amorphous InGaZnO4 cooled from the melt at 3 K/ps, O atom (neighbours Ga at 1.85 Å (which has 4 O), Ga at 1.88 Å (3 O), In at 2.37 Å (6 O), In at 2.62 Å (6 O); 3.55 Å from the defect) at an O vacancy holding one H (charge 0; as H on metal; the missing O was bonded to 3 Ga; nearest metals Ga at 1.7 Å, Ga at 1.9 Å, Ga at 2.2 Å, Ga at 3.0 Å and Zn at 3.4 Å) / LAK on r2SCAN geometries (remark: a learned potential made the glass; this form is never the stable one in HSE06) / s-like net spin within the atom's PAW radius: 0.006 electrons / p contribution to the atom's net spin in its projector augmented-wave (PAW) sphere: 0.063 electrons